Sr2Ir2Ge (C2/c), (11-1) surface, slab: large
functional: BEEF-vdW, on RPBE's structures
E_ads(C) from BEEF-vdW: 1.68 eV
E_ads(O) from BEEF-vdW: -1.39 eV
E_ads(C) − E_ads(O) (BEEF-vdW): 3.071 eV

Sc6In2O (Fm-3m)
functional: r2SCAN
modulus of rigidity: 43 GPa
elastic modulus: 110 GPa

cubic Zr4Rh7Ge6 (Im-3m), (111) facet
functional: RPBE
N adsorption energy (RPBE): -0.32 eV

orthorhombic Cs2Pt3Se4 (Fmmm)
functional: r2SCAN
mean atomic volume: 29.9 A^3/atom

NbIr8As23 (Pm), no spin
functional: r2SCAN
mean atomic volume: 19.5 A^3/atom

monoclinic AsTeSe (C2/m)
functional: r2SCAN
calculated density: 5.21 g/cm^3
cohesive energy per atom: 2.59 eV per atom

Mg4Se3S (R3m), Cu on Mg's site
functional: r2SCAN+rVV10, against HSE06's band edges
donor ionisation energy (EC − ED): 3.24 eV
energy of the defect's acceptor level (E_VBM = 0): 1.57 eV
energy separation between the deepest defect level and the nearest band edge: 1.57 eV
defect-related photoluminescence (PL) peak energy: 1.79 eV
classical barrier for nonradiative carrier capture: 2.42 eV

trigonal MoAlGe (P3212), (0001) facet
functional: r2SCAN
work function: 4.11 eV